Compound	Symmetry	Case	Theory	Remark	Result	measured
BaSr2CaSe4	P2/m	-	r²SCAN+rVV10	without LO-TO splitting	highest optical phonon frequency at Γ 190 cm-1	-
alpha-GeSe	-	-	r²SCAN and r²SCAN+rVV10	-	high-frequency dielectric constant ε<sub>∞</sub> 12.7; ε<sub>ion</sub> 6.43; refr. index 3.56; Δn 0.190; sub-bandgap reflectance 0.315; optical polarizability 8.99 Å³ per formula unit	refractive index 4.25 (at 589 nm)
BaHo<sub>2</sub>ZnO<sub>5</sub>	Pnma	-	DFT-r2SCAN	-	strongest IR peak position 296 cm-1; integrated intensity of the strongest infrared absorption band 1241 km/mol; sum of IR intensities 6561 km/mol; ω<sub>LO</sub>,max 608 cm-1	-
RbCrV<sub>2</sub>O<sub>7</sub>	P2/c	at T = 600 K	r²SCAN+U	-	third-order anharmonic force in classically sampled thermal configurations as a percent of the harmonic force 20; Γ<sub>4ph</sub> as a percentage of Γ<sub>total</sub> for heat-carrying phonons 16; coherence contribution to lattice thermal conductivity in percent 23	-
Mg3MoN4	C2/m	at 600 K	DFT-r2SCAN	-	third-order anharmonic force in classically sampled thermal configurations as a percent of the harmonic force 20; Γ<sub>4ph</sub> as a percentage of Γ<sub>total</sub> for heat-carrying phonons 9; coherence contribution to lattice thermal conductivity in percent 9	-
BaGe(AsO<sub>4</sub>)<sub>2</sub>	C2/m	at T = 300 K	DFT-r2SCAN	-	median group velocity v<sub>g</sub> of the heat carriers in the most thermally resistive direction 1.7 km s⁻¹; median lifetime of heat-carrying phonons along the direction of lowest thermal conductivity 4.9 ps	-
WMoSeS3	P3m1	at 300 K	r²SCAN+rVV10	-	median group velocity v<sub>g</sub> of the heat carriers in the most thermally resistive direction 1.5 km s⁻¹; median lifetime of heat-carrying phonons along the direction of lowest thermal conductivity 190 ps	-
BiInS	C2/m	electrons	r²SCAN+SOC	The undoped crystal's own electrons and holes change the coefficient by 10 μV/K or more up to 10¹⁸ per cm³ at 600 K and up to 10¹⁹ at 900 K, and the second set's often at heavier doping and lower temperature too. Those values hang on the gap, and on giving electrons and holes the same relaxation time. r2SCAN usually makes a gap too narrow. HSE06 gives these bands a gap of 0.41 eV	S (600 K, doping 1e+18 cm⁻³) -147 μV/K; S (600 K, doping 1e+19 cm⁻³) -221 μV/K; S (600 K, doping 1e+20 cm⁻³) -89 μV/K	-
CsLiMoO<sub>4</sub>	F-43m	conduction electrons	r²SCAN+SOC	-	maximum S²σ/τ at 300 K 17 ×10¹⁰ W/(m K² s); maximum S²σ/τ at 600 K 26 ×10¹⁰ W/(m K² s); maximum S²σ/τ at 900 K 26 ×10¹⁰ W/(m K² s)	-
La<sub>3</sub>MgAlS<sub>7</sub>	P6<sub>3</sub>	conduction electrons	r²SCAN+SOC	-	S (300 K, doping 1e+18 cm⁻³) -546 μV/K; S (300 K, doping 1e+19 cm⁻³) -349 μV/K; S (300 K, doping 1e+20 cm⁻³) -163 μV/K; S (300 K, doping 1e+21 cm⁻³) -21 μV/K	-
ZnGa<sub>2</sub>O<sub>4</sub>	Imma	-	DFT-r2SCAN	-	pressure derivative of the highest mode frequency 5.3 cm-1/GPa; γ<sub>i</sub> of the highest-frequency mode 1.50; minimum mode Grüneisen parameter γ<sub>min</sub> (ω ≥ 50 cm-1) 0.25; modulus of volume elasticity 206 GPa	ZnGa2O4 (spinel, Fd-3m): bulk modulus 233 GPa
Ba<sub>4</sub>Ti<sub>3</sub>O<sub>10</sub>	Fmm2	-	DFT-r2SCAN	-	rms displacement of Ba along the a axis at 298 K 0.078 Å; RMS atomic displacement (Ba, b axis, 298 K) 0.071 Å; root-mean-square displacement of barium along the c axis at 298 K 0.077 Å; rms displacement of Ti along the a axis at 298 K 0.067 Å; RMS atomic displacement (Ti, b axis, 298 K) 0.072 Å; root-mean-square displacement of titanium along the c axis at 298 K 0.064 Å	-